Calculated properties

| Formula | System | Theory | Remark | d(Hf–N) of the reacting pair at the TS [Å] | d(N–Ru) of the reacting pair at the TS [Å] |
|---|---|---|---|---|---|
| clean (0001) surface of ruthenium | reaction HfCp(NMe2)3 → Hf(C5H5)(NMe2)2* + NMe2* (HfCp(NMe2)3 = (cyclopentadienyl)tris(dimethylamido)hafnium) at a full inhibitor layer of butanal (bound by butanal → C4H7O* + ½ H2; 3.8 per nm²), 1.57 nm² periodic slab model | r2SCAN+rVV10 | an unconfirmed saddle | 3.37 | 2.09 |